First-principles data

HSE06 gives a ruthenium interstitial defect in wurtzite BeO a minimum Ru–Be interatomic distance in charge state -2 of 1.88 angstrom and a minimum Ru–Be interatomic distance in charge state -4 of 1.90 angstrom.